Calculated properties

We ran r2SCAN+U+rVV10 on RbMnO2 (P21/m) and found that its calculated min. direct gap is 2.49 eV.